MgO, Cu interstitial defect (Cuᵢ), q = +2, spin S = 1/2; r²SCAN; radial distance R of the 2 nearest O atoms from Cu 1.80 angstrom; Cu–O bond-stretching force constant (2 nearest O neighbours) 18.2 eV/Å²; copper–oxygen separation for the 3rd to 4th closest neighbouring oxygen atoms 2.03 angstrom; k_stretch(Cu–O) for the 3rd–4th nearest O 3.6 eV/Å²; radial distance R of the 2 nearest Mg atoms from Cu 2.17 angstrom; Cu–Mg bond-stretching force constant (2 nearest Mg neighbours) 9.8 eV/Å²